a-GaZnO (Ga:Zn = 1:2), O atom (of a hydroxyl; neighbours Ga at 1.91 Å (which has 4 O), Zn at 2.02 Å (4 O); H at 0.984 Å; 0.98 Å from the defect) at interstitial H (charge +1; as a hydroxyl; nearest metals Ga at 2.5 Å, Zn at 2.5 Å, Zn at 2.8 Å, Ga at 3.0 Å and Zn at 3.3 Å) / r²SCAN with a full core hole (remark: such values missed their lab check; a learned potential made the glass; includes a lasting rearrangement of the glass) / shift of the onset of the O K-edge absorption (relative to the same atom without the defect) 1.85 eV / shift of the centroid of the O K-edge absorption (relative to the same atom without the defect) 0.99 eV
perovskite BaTiO3 with 4 Bi for Ba and 4 Sc for Ti in 8 formula units, one quasi-random cell, stress-free, space group Cc, pseudocubic axes a ≤ b ≤ c, single domain at 0 K and fixed strain / LDA (remark: the same calculation in r2SCAN+rVV10 missed its lab check; the cell is polar, so this may be a frozen ferroelectric's response) / lowest principal static permittivity 20.9 / middle principal static permittivity 48.9 / highest principal static permittivity 57.8
Al(dmap) adsorbed on Al/Cu-terminated η2-CuAl(001) (axes b < c < a), dmap: 1-dimethylamino-2-propoxide / rev-vdW-DF2 / work function change on adsorption (one adsorbate per 1.23 nm²) -1.58 eV / highest harmonic wavenumber of the adsorbate 3043 cm-1
W replacing Si near the interface of a SiO2 overlayer on Si3N4, 1.2 Å into the amorphous SiO2 from interface 2, at a site bonded to 1 N + 3 O / HISS (remark: one site in one model; the same calculation in HSE06 missed its lab check) / effective correlation energy U (charge +1) 2.28 eV
O vacancy decorated with 2 H atoms near the amorphous HfO2/amorphous InGa3Zn2O8 interface, 0.7 Å into the amorphous InGa3Zn2O8 from interface 1 / HSE (remark: one site in one model) / net spin moment (charge state 0) 0.00 μB
amorphous In-Zn oxide (In:Zn = 1:1), O atom (bonded to 2 In and 2 Zn; 3.09 Å from the defect) at an O vacancy (charge +2; the missing O was bonded to 2 In and 2 Zn; nearest metals Zn at 2.4 Å, In at 2.5 Å, Zn at 2.7 Å, In at 2.8 Å and Zn at 2.9 Å) / r²SCAN (remark: such values missed their lab check; a learned potential made the glass) / quadrupole coupling C_Q of ¹⁷O 5.18 MHz / field-gradient asymmetry η 0.31
an O vacancy in amorphous In-Ta oxide (In:Ta = 5:1), mean over sites / HSE06 (relaxed in HSE06) + transition-state theory with r²SCAN prefactors (remark: a learned potential made the glass; not checked against measurements; leaves out hops that are too fast for the theory, which lowers the mean) / log10 of the lowest-barrier hop's rate per second (charge +2, the vacancy moves, at 100 °C) 3.7 / log10 of the lowest-barrier hop's rate per second (charge +2, the vacancy moves, at 250 °C) 6.3 / log10 of the lowest-barrier hop's rate per second (charge +2, the vacancy moves, at 400 °C) 7.3
amorphous In-Zn oxide (In:Zn = 1:5), O atom (bonded to 3 Zn; to 1 In and 3 Zn without the defect; 2.67 Å from the defect) at interstitial H (charge +1; as a hydroxyl; nearest metals Zn at 2.4 Å, Zn at 2.4 Å, Zn at 2.5 Å, Zn at 2.6 Å and Zn at 2.7 Å) / r²SCAN (remark: not checked against measurements; a learned potential made the glass; includes a lasting rearrangement of the glass; without the cell's charged background, about 0.2 eV higher per unit of positive charge; with the core hole its sign may differ) / initial-state O 1s binding-energy shift (relative to its element's mean in the defect-free film) -0.62 eV / initial-state O 1s binding-energy shift (relative to the same atom without the defect) -0.71 eV
hydrogen–oxygen-vacancy complex in the vicinity of the Ge(001)–HfO2 interface, 0.4 Å into the amorphous HfO2 from interface 1, the upper (001) face of Ge against HfO2 / r²SCAN (remark: one site in one model; the passivant doesn't stay bonded at the defect; this method missed its lab check) / O-H bond length (charge state +1) 0.982 Å / harmonic O-H stretch wavenumber (charge state +1) 3390 cm-1 / anharmonic O-H stretch wavenumber (charge state +1) 3099 cm-1 / harmonic O-D stretch wavenumber (charge state +1) 2468 cm-1 / anharmonic O-D stretch wavenumber (charge state +1) 2316 cm-1
Ru(0001) with no preadsorbed species, band of the umbrella of CH3 bonded to N (2 modes per cell) at the reacting site before the step SiMe3* → SiMe2* + Me* (earlier: SiMe3(NMe2) dissociates at its bond to NMe2), 1.0 nm² cell / r²SCAN+rVV10 / share of the named motion in the band 76 %
Zn/Sn co-substituted wurtzite AlN with cation-site fractions of 12.5% Zn and 12.5% Sn, stress-free, one quasi-random Al36Zn6Sn6N48 cell, uniform polarization reversal through the layered hexagonal structure / r²SCAN (remark: the same calculation in r2SCAN+rVV10 missed its lab check; real films switch at far lower fields) / intrinsic coercive field from the path's steepest slope (forward) 31.5 MV/cm / intrinsic coercive field from the path's steepest slope (backward) 30.6 MV/cm
zinc blende SiGe (space group #216), Mn substitutional on Si (Mn_{Si}), an ordered alloy, charge -1, spin 2, about Cs symmetry, nucleus: Ge with 3 Si at 2.37 to 2.39 Å and 1 Mn at 2.52 Å, 2.52 Å from the atom with the most spin / HSE (remark: may be spin-contaminated; the isotropic part lacks core polarization) / isotropic ⁷³Ge hyperfine coupling a 15.1 MHz / axial ⁷³Ge hyperfine coupling b (A∥ = a + 2b) 3.45 MHz